Simulation summary

formula  symmetry  method  result
Cs2RbCr2Br7  I4/mmm  r2SCAN+U+rVV10  magnetic moment 0.67 μ_B/atom
AuCdSb  F-43m, no. 216  r2SCAN meta-GGA  mean Bader charge on gold atoms -0.74 e; mean Bader charge on cadmium atoms 0.58 e; mean Bader charge on antimony atoms 0.16 e